Calculated properties

Within HISS, an O vacancy near the interface of amorphous HfO2 on amorphous InGa3Zn2O8 (4.4 Å into the amorphous HfO2 from interface 1, at a site bonded to 3 Hf) (remark: one site in one model; one charge is only metastable; the defect moves or rebonds away from this site; a lower structure may be missing; the same calculation in HSE06 missed its lab check) is found to have a transition level above valence band of amorphous InGa3Zn2O8 (+2/+1) of 6.39 eV and a transition level above valence band of amorphous InGa3Zn2O8 (+2/0) of 5.83 eV.
Within DFT (r2SCAN), oxygen vacancy with incorporated nitrogen near the interface between amorphous Al₂O₃ and the amorphous InGa₃Zn₂O₈ beneath it (within non-crystalline InGa₃Zn₂O₈, 1.1 Å from interface no. 1) (remark: one site in one model; a metastable level in HSE06; the glass itself may hold the carrier; the same calculation in HSE06 missed its lab check) is found to have a transition level above valence band of amorphous InGa3Zn2O8 (0/-1) of 0.73 eV.